Computed values

Within HSE06 hybrid DFT, AlGaTeO6 [P4_2nm, tetragonal] is found to have a calculated bandgap of 3.69 eV.